GeTa2Te4 (space group P2_1/c, No. 14) (spin polarization neglected) was studied in r2SCAN+rVV10, where its mean atomic volume equals 26.4 Å^3/atom.